Calculated properties

[r2SCAN] monoclinic Al3GaO6 in Pc, no. 7: formation energy = -3.0 eV/atom
[r2SCAN] AuGeN in Pca21: formation energy = 0.1 eV/atom
[r²SCAN+rVV10] monoclinic IrBi2O5 in C2/c, no. 15: formation energy = -1.2 eV/atom
[r²SCAN+U+rVV10] orthorhombic MnCuSBr in Pmn2_1, no. 31: formation energy = -0.7 eV/atom
[r2SCAN] monoclinic TaTiTbN4 in P2_1/c, no. 14: formation energy = -1.6 eV/atom
[r2SCAN] trigonal Ir3Ca in P3m1, no. 156: formation energy = -0.4 eV/atom
[r2SCAN] tetragonal MoW19Si4 in P4mm, no. 99: formation energy = -0.1 eV/atom
[r²SCAN+rVV10] orthorhombic CuLaSiTe4 in Ama2, no. 40: formation energy = -0.7 eV/atom
[r2SCAN] trigonal Zr2MgYSrN5 in P3m1, no. 156: formation energy = -1.6 eV/atom
[r2SCAN] Sr5O4 in I4/mmm: formation energy = -2.4 eV/atom
[r2SCAN] tetragonal Mn4Te5 in I4/m, no. 87: formation energy = -0.5 eV/atom
[r²SCANh] PdTi2O6 in Cmmm: formation energy = -2.4 eV/atom
[r2SCAN] ZnGa2SnO6 in P63mc, no spin: formation energy = -1.9 eV/atom
[r²SCAN+rVV10] HfGeAs2 in P21/m: formation energy = -0.6 eV/atom
[r2SCAN] trigonal ScZnO in P3, no. 143: formation energy = -2.2 eV/atom
[r2SCAN] LiFeCo2 in P4/mmm: formation energy = 0.2 eV/atom